TaWSe4 (space group P-6m2, No. 187), neutral Ta vacancy (V_Ta), 24-atom cell, chemical potentials of the pure elements
functional: r²SCAN+rVV10
remark: doubtful: it includes the strain energy of another functional's geometry
ΔE_f: 4.0 eV